Cr atom at an interstitial site inside a suspended 2H-MoS2 monolayer by rev-vdW-DF2 (remark: the same atoms are lower as another defect; its spin or shape changed in this method; not checked against measurements) → binding energy of the free neutral atom to the sheet (positive if bound) 0.61 eV
free-standing 2H-MoTe2 monolayer with an adsorbed K atom by r2SCAN+rVV10 (remark: depends on the cell's size; a carrier spreads over the cell; not checked against measurements) → binding energy of the free neutral atom to the sheet (positive if bound) 1.63 eV